trigonal Ga3As2Se [P-3m1] by MS-B86bl -> electronic DOS in a window of about ±0.2 eV centered on the Fermi energy 0.362 states/eV per atom